Computed values

SrCaN (strontium calcium nitride) (space group P21/m) by r²SCAN+rVV10 => Fermi-level DOS projected onto Sr 4d orbitals (per eV per Sr atom) 0.29, Fermi-level DOS projected onto Ca 3d orbitals (per eV per Ca atom) 0.14, Fermi-level DOS projected onto N 2p orbitals (per eV per N atom) 0.099
intermetallic Ba4Rh3Cu (space group Pmm2) by r2SCAN meta-GGA => Fermi-level DOS projected onto Ba 5d orbitals (per eV per Ba atom) 0.36, Fermi-level DOS projected onto Rh 4d orbitals (per eV per Rh atom) 0.65, Fermi-level DOS projected onto Cu 3d orbitals (per eV per Cu atom) 0.17
Sc4Te5S (space group C2/m) by r²SCAN+rVV10 => Fermi-level DOS projected onto Sc 3d orbitals (per eV per Sc atom) 0.15, Fermi-level DOS projected onto Te 5s orbitals (per eV per Te atom) 0.002, Fermi-level DOS projected onto Te 5p orbitals (per eV per Te atom) 0.25, Fermi-level DOS projected onto S 3p orbitals (per eV per S atom) 0.027
La2Au4ZnSi3 (lanthanum gold zinc silicide) (space group P-4m2) by r2SCAN meta-GGA => Fermi-level DOS projected onto La 5d orbitals (per eV per La atom) 0.66, Fermi-level DOS projected onto La 4f orbitals (per eV per La atom) 0.10, Fermi-level DOS projected onto Au 5d orbitals (per eV per Au atom) 0.094, Fermi-level DOS projected onto Zn 3d orbitals (per eV per Zn atom) 0.009, Fermi-level DOS projected onto Si 3p orbitals (per eV per Si atom) 0.30
VWIr6 (space group P-6m2) by r2SCAN meta-GGA => Fermi-level DOS projected onto V 3d orbitals (per eV per V atom) 0.69, Fermi-level DOS projected onto W 5d orbitals (per eV per W atom) 0.39, Fermi-level DOS projected onto Ir 5d orbitals (per eV per Ir atom) 0.42
intermetallic Fe2Ni3Rh4 (space group C2/m) by r2SCAN meta-GGA => Fermi-level DOS projected onto Fe 3d orbitals (per eV per Fe atom) 0.54, Fermi-level DOS projected onto Ni 3d orbitals (per eV per Ni atom) 0.84, Fermi-level DOS projected onto Rh 4d orbitals (per eV per Rh atom) 0.89
intermetallic BaNiAl (space group P213) by r2SCAN meta-GGA => Fermi-level DOS projected onto Ba 5d orbitals (per eV per Ba atom) 0.60, Fermi-level DOS projected onto Ni 3d orbitals (per eV per Ni atom) 0.48, Fermi-level DOS projected onto Al 3p orbitals (per eV per Al atom) 0.82
Hf6RhBi2 (space group P-62m) by r2SCAN meta-GGA => Fermi-level DOS projected onto Hf 5d orbitals (per eV per Hf atom) 0.64, Fermi-level DOS projected onto Rh 4d orbitals (per eV per Rh atom) 0.29, Fermi-level DOS projected onto Bi 6s orbitals (per eV per Bi atom) 0.005, Fermi-level DOS projected onto Bi 6p orbitals (per eV per Bi atom) 0.041
ScNiSb (scandium nickel antimonide) (space group P63/mmc) by r2SCAN meta-GGA => Fermi-level DOS projected onto Sc 3d orbitals (per eV per Sc atom) 0.55, Fermi-level DOS projected onto Ni 3d orbitals (per eV per Ni atom) 0.63, Fermi-level DOS projected onto Sb 5s orbitals (per eV per Sb atom) 0.006, Fermi-level DOS projected onto Sb 5p orbitals (per eV per Sb atom) 0.29
intermetallic NiIr3 (space group C2/m) by r2SCAN meta-GGA => Fermi-level DOS projected onto Ni 3d orbitals (per eV per Ni atom) 1.16, Fermi-level DOS projected onto Ir 5d orbitals (per eV per Ir atom) 0.78
Li4Pd3Si (lithium palladium silicide) (space group R32) by r2SCAN meta-GGA => Fermi-level DOS projected onto Pd 4d orbitals (per eV per Pd atom) 0.20, Fermi-level DOS projected onto Si 3p orbitals (per eV per Si atom) 0.79
intermetallic YNi2Ga2 (space group I4/mmm) by r2SCAN meta-GGA => Fermi-level DOS projected onto Y 4d orbitals (per eV per Y atom) 0.71, Fermi-level DOS projected onto Ni 3d orbitals (per eV per Ni atom) 0.60, Fermi-level DOS projected onto Ga 4s orbitals (per eV per Ga atom) 0.044, Fermi-level DOS projected onto Ga 4p orbitals (per eV per Ga atom) 0.40
MgPd5S (magnesium palladium sulfide) (space group P4/mmm) by r2SCAN meta-GGA => Fermi-level DOS projected onto Pd 4d orbitals (per eV per Pd atom) 0.30, Fermi-level DOS projected onto S 3p orbitals (per eV per S atom) 0.47
Ti4Ru7Ge6 (titanium ruthenium germanide) (space group Im-3m) by r2SCAN meta-GGA => Fermi-level DOS projected onto Ti 3d orbitals (per eV per Ti atom) 0.12, Fermi-level DOS projected onto Ru 4d orbitals (per eV per Ru atom) 0.13, Fermi-level DOS projected onto Ge 4s orbitals (per eV per Ge atom) 0.001, Fermi-level DOS projected onto Ge 4p orbitals (per eV per Ge atom) 0.038
intermetallic PtAuBi6 (space group R-3) by r²SCAN+rVV10 => Fermi-level DOS projected onto Pt 5d orbitals (per eV per Pt atom) 0.16, Fermi-level DOS projected onto Au 5d orbitals (per eV per Au atom) 0.065, Fermi-level DOS projected onto Bi 6s orbitals (per eV per Bi atom) 0.029, Fermi-level DOS projected onto Bi 6p orbitals (per eV per Bi atom) 0.49
Sc4Mo2Zn3C3 (scandium molybdenum zinc carbide) (space group C2/c) by r2SCAN meta-GGA => Fermi-level DOS projected onto Sc 3d orbitals (per eV per Sc atom) 0.60, Fermi-level DOS projected onto Mo 4d orbitals (per eV per Mo atom) 0.75, Fermi-level DOS projected onto Zn 3d orbitals (per eV per Zn atom) 0.010, Fermi-level DOS projected onto C 2p orbitals (per eV per C atom) 0.19
intermetallic Ca5Mg4In (space group P4/mmm) by r2SCAN meta-GGA => Fermi-level DOS projected onto Ca 3d orbitals (per eV per Ca atom) 0.74, Fermi-level DOS projected onto In 5s orbitals (per eV per In atom) 0.040, Fermi-level DOS projected onto In 5p orbitals (per eV per In atom) 0.61
MgZnSi (space group F-43m) by r2SCAN meta-GGA => Fermi-level DOS projected onto Zn 3d orbitals (per eV per Zn atom) 0.006, Fermi-level DOS projected onto Si 3p orbitals (per eV per Si atom) 0.13
intermetallic ScCoGa (space group P-62m) by r2SCAN meta-GGA => Fermi-level DOS projected onto Sc 3d orbitals (per eV per Sc atom) 0.52, Fermi-level DOS projected onto Co 3d orbitals (per eV per Co atom) 0.61, Fermi-level DOS projected onto Ga 4s orbitals (per eV per Ga atom) 0.024, Fermi-level DOS projected onto Ga 4p orbitals (per eV per Ga atom) 0.44
intermetallic RhPd2Sn4 (space group C2/m) by r2SCAN meta-GGA => Fermi-level DOS projected onto Rh 4d orbitals (per eV per Rh atom) 0.39, Fermi-level DOS projected onto Pd 4d orbitals (per eV per Pd atom) 0.15, Fermi-level DOS projected onto Sn 5s orbitals (per eV per Sn atom) 0.064, Fermi-level DOS projected onto Sn 5p orbitals (per eV per Sn atom) 0.31
intermetallic Ca2PtZn6 (space group P-3m1) by r2SCAN meta-GGA => Fermi-level DOS projected onto Ca 3d orbitals (per eV per Ca atom) 0.46, Fermi-level DOS projected onto Pt 5d orbitals (per eV per Pt atom) 0.20, Fermi-level DOS projected onto Zn 3d orbitals (per eV per Zn atom) 0.007
Y8AuAs3Te4 (space group R-3m) by r²SCAN+rVV10 => Fermi-level DOS projected onto Y 4d orbitals (per eV per Y atom) 0.69, Fermi-level DOS projected onto Au 5d orbitals (per eV per Au atom) 0.038, Fermi-level DOS projected onto As 4s orbitals (per eV per As atom) 0.003, Fermi-level DOS projected onto As 4p orbitals (per eV per As atom) 0.073, Fermi-level DOS projected onto Te 5s orbitals (per eV per Te atom) 0.005, Fermi-level DOS projected onto Te 5p orbitals (per eV per Te atom) 0.071
Y2Co2GeSiC (space group Cm) by r2SCAN meta-GGA => Fermi-level DOS projected onto Y 4d orbitals (per eV per Y atom) 0.56, Fermi-level DOS projected onto Co 3d orbitals (per eV per Co atom) 0.72, Fermi-level DOS projected onto Ge 4s orbitals (per eV per Ge atom) 0.015, Fermi-level DOS projected onto Ge 4p orbitals (per eV per Ge atom) 0.23, Fermi-level DOS projected onto Si 3p orbitals (per eV per Si atom) 0.23, Fermi-level DOS projected onto C 2p orbitals (per eV per C atom) 0.23
intermetallic LuNi (space group Pnma) by r2SCAN meta-GGA => Fermi-level DOS projected onto Lu 5d orbitals (per eV per Lu atom) 0.60, Fermi-level DOS projected onto Lu 4f orbitals (per eV per Lu atom) 0.003, Fermi-level DOS projected onto Ni 3d orbitals (per eV per Ni atom) 0.30